Computed values

[DFT-PBE] trigonal AlBPSb (P3m1): electron band mass = 0.26 m0
[DFT-r2SCAN] rhombohedral CdCaC2O6 (R-3): electron band mass = 0.82 m0
[DFT (LDA)] orthorhombic ordered Sc0.25Ga0.5Al0.25N (Cmmm) (remark: doubtful: the gap is so narrow that the bands may be inverted): electron band mass = 0.20 m0
[PBE+D3(BJ)] wurtzite AlN (P63mc), +2% biaxial strain in the (0001) plane: electron band mass = 0.29 m0
[mBJ] hexagonal trisodium antimonide: electron band mass = 0.19 m0
[PBE+D3(BJ)] zinc-blende gallium monophosphide: electron band mass = 0.31 m0; vs measured: electron mass = 0.25 m_e (n-type, cyclotron mass, B along [100], pulsed-field cyclotron resonance)
[MS2] rock-salt SrSe (Fm-3m): electron band mass = 0.40 m0
[DFT-PBE] zinc-blende Si0.5Ge0.5, (001) biaxial strain, ε∥ = -1.5%, ε⊥ = 0: electron band mass = 0.27 m0
[DFT (LDA)] ilmenite magnesium metastannate: electron band mass = 0.29 m0
[WC] half-Heusler ScNiSb (F-43m) (remark: doubtful: the gap is so narrow that the bands may be inverted): electron band mass = 0.82 m0
[DFT (LDA)] orthorhombic sodium nitrite (Imm2), -0.5% isotropic strain within the (010) plane: electron band mass = 2.43 m0
[DFT-PBE] cubic cesium cadmium tribromide: electron band mass = 0.15 m0
[DFT (LDA)] HfSiC2 (P3m1): electron band mass = 0.34 m0
[WC] B2AsSb (R3m): electron band mass = 0.30 m0
[DFT-r2SCAN] cubic mercury difluoride, at a pressure of 6 GPa: electron band mass = 0.31 m0
[DFT-PBEsol] rosiaite-type lead metaantimonate, +1% isotropic strain within the (0001) plane: electron band mass = 0.41 m0
[mBJ] cubic TiOS (P213), at the lattice parameters of ZrOS: electron band mass = 2.46 m0
[DFT-PBEsol] wurtzite beryllium monoxide: electron band mass = 0.59 m0
[DFT-PBEsol] tetragonal Cu2SrSe2 (I4/mmm): electron band mass = 0.11 m0
[DFT-PBEsol] rhombohedral LiNCO (R3m): electron band mass = 0.68 m0
[DFT-PBE] alpha-dilithium oxide, (001) biaxial strain, ε∥ = +2%, ε⊥ = 0: electron band mass = 0.60 m0
[DFT-r2SCAN] trigonal InB2N3 (P3m1): electron band mass = 0.34 m0
[rev-vdW-DF2] orthorhombic boron nitride (Fmm2): electron band mass = 0.48 m0
[DFT-PBEsol] rhombohedral ordered Sc0.5Ga0.5N (R-3m): electron band mass = 0.49 m0